Computed values

According to HSE06 ΔSCF on r2SCAN+rVV10 geometries, a C atom (in C8H25N4Sn; bonded to 3 H and N; one of 8 alike) of reacted Sn(NMe2)4 (turned into C8H25N4Sn (with H from the slab, on Hf and O)) on amorphous HfO2 with 6.7 OH per nm² (coverage 0.84 per nm²) (remark: not checked against measurements; one small patch, and a learned potential made the glass; other products may be lower) has a ΔBE(C 1s) relative to C bound to 3 H and N in TDMASn vapor of -0.51 eV.
At the PBEsol ΔSCF on r2SCAN+rVV10 geometries level, a C atom (in C5HF6O2; bonded to H and 2 C) of reacted hexafluoroacetylacetone (enol) (split into C5HF6O2 (on In and Zn) and H (on O)) on pristine surface of amorphous InGaZnO4 (surface coverage 0.86 nm⁻²) (remark: not checked against measurements; one small patch, and a learned potential made the glass; other products may be lower) shows a chemical shift ΔEb of the C 1s binding energy relative to the C site bonded to H and 2 C in gas-phase hfacH of -0.91 eV.
At the HSE06 ΔSCF on r2SCAN+rVV10 geometries level, a C atom (in C4H10Al; bonded to 2 H, C and Al; one of 2 alike) of the adsorbed product of the step Si-H* + AlEt3 → Si-AlEt2* + C2H6 on H–Si(100)(2×1) with one Si–H bond per dimer atom (surface coverage 0.85 nm⁻²) (remark: not checked against measurements; the product may have lower forms) shows a C 1s binding energy shift relative to C bonded to 2 H, C and Al in gas-phase triethylaluminum of -1.04 eV.
At the PBEsol ΔSCF on r2SCAN+rVV10 geometries level, a C atom (in C7H9Ru; bonded to 3 C and Ru) of the adsorbed product of the step N-H* + Ru(EtCp)2 → N-Ru(EtCp)* + EtCpH on NH2- and NH-covered beta-phase Si3N4(0001) (6.0 and 6.0 per nm², respectively) (surface coverage 0.67 nm⁻²) (remark: not checked against measurements; the product may have lower forms) shows a core-level C 1s binding-energy shift (relative to C bonded to 3 C and Ru in gaseous Ru(EtCp)2) of -1.04 eV.
According to r2SCAN ΔSCF on r2SCAN+rVV10 geometries, a C atom (bonded to 3 H and C) of intact adsorbed EtCOOH on bare, unpassivated NiSi(010) (space group No. 62, Pnma setting, b shortest) (surface coverage 0.89 nm⁻²) (remark: not checked against measurements; the thin slab distorts; the surface is metastable, as it has a lower form; at best metastable, as a reacted form is lower; a bond of the surface opens) has a ΔEB(C 1s) relative to C bonded to 3 H and C in C2H5COOH(g), after adding the adsorbate-free surface's work function Φ of -1.81 eV, an initial-state part of the C 1s shift (relative to C bonded to 3 H and C in gaseous EtCOOH, after adding the adsorbate-free surface's work function) of 0.24 eV and a final-state (screening) part of the C 1s shift (relative to C bonded to 3 H and C in gaseous EtCOOH, after adding the adsorbate-free surface's work function) of -2.05 eV.
At the RPBE ΔSCF on r2SCAN+rVV10 geometries level, a C atom (in CH3Al; bonded to 3 H and Al) of reacted AlMe3 (split into CH3Al (on Co and Si) and 2 × CH3 (on Si)) on (111)-oriented CoSi2 with a bare surface ending in the atomic planes Si, Co, Si (surface coverage 0.91 nm⁻²) (remark: not checked against measurements; other products may be lower) shows a chemical shift of the carbon 1s binding energy relative to carbon bound to 3 H and Al in vapour-phase trimethylaluminium, after adding the work function that the surface has before adsorption of -1.20 eV.
According to RPBE ΔSCF on r2SCAN+rVV10 geometries, a C atom (bonded to 3 H and N; one of 3 alike) of intact adsorbed NMe3 on Mo(110)-(2×1) with 0.5 ML of O in threefold hollow sites (surface coverage 0.89 nm⁻²) (remark: not checked against measurements) has a core-level C 1s binding-energy shift (relative to C bonded to 3 H and N in gaseous NMe3, after adding the adsorbate-free surface's work function) of -0.80 eV.
According to PBEsol ΔSCF on r2SCAN+rVV10 geometries, a C atom (in C2H6N; bonded to 3 H and N; 4.6 Å above the adsorbate-free surface's top heavy atom; one of 2 alike) of reacted Sn(NMe2)4 (split into C7H21N3Sn (with CH3 from the slab, with no bond to the surface) and C2H6N (on Si)) on (101)-oriented α-cristobalite SiO2 with 4.9 × 10¹⁴ surface Si-CH3 groups/cm² (surface coverage 0.61 nm⁻²) (remark: not checked against measurements; other products may be lower) has a ΔBE(C 1s) relative to C bound to 3 H and N in TDMASn vapor of -0.05 eV.
According to PBEsol ΔSCF on r2SCAN+rVV10 geometries, a C atom (bonded to 3 H and Si; C-Si 1.86 Å; one of 5 alike) of intact adsorbed SiMe3(NHSiMe3) on bare Rh(111) (coverage 1.01 per nm²) (remark: not checked against measurements; at best metastable, as a reacted form is lower) has a core-level C 1s binding-energy shift (relative to C bonded to 3 H and Si in gaseous SiMe3(NHSiMe3), after adding the adsorbate-free surface's work function) of -0.76 eV.
At the r2SCAN ΔSCF on HSE06 geometries level, a C atom (bonded to 4 Si at 1.78 to 1.88 Å; 3.5 Å from the defect's centre; 1.6 Å into the 4H-SiC from the interface at the Si face (0001) of 4H-SiC) at interstitial H (charge +1; 1.6 Å into the amorphous SiO2 from the interface at the Si face (0001) of 4H-SiC) in a stack of nitrided SiO2/4H-SiC (polar faces) (remark: atoms' shifts narrowly missed their lab check; one small model of the interface) shows a C 1s core-level shift relative to the same atom in the defect-free structure of 1.48 eV.
At the RPBE ΔSCF on r2SCAN+rVV10 geometries level, a C atom (in C10H10Hf; bonded to H, 2 C and Hf, and to W of the surface) of reacted HfCp2Me2 (split into C10H10Hf (on W) and 2 × CH3 (on W)) on clean (110) surface of tungsten (surface coverage 0.88 nm⁻²) (remark: not checked against measurements; other products may be lower) shows a core-level C 1s binding-energy shift (relative to C bonded to H, 2 C and Hf in gaseous HfCp2Me2, after adding the adsorbate-free surface's work function) of -0.67 eV.
According to RPBE ΔSCF on r2SCAN+rVV10 geometries, a C atom (bonded to 2 H, C and Al; one of 3 alike) of intact adsorbed AlEt3 on Ir(111), with a quarter layer of O in fcc hollows (2×2) (coverage 0.98 per nm²) (remark: not checked against measurements; at best metastable, as a reacted form is lower) has a core-level C 1s binding-energy shift (relative to C bonded to 2 H, C and Al in gaseous AlEt3, after adding the adsorbate-free surface's work function) of -1.20 eV.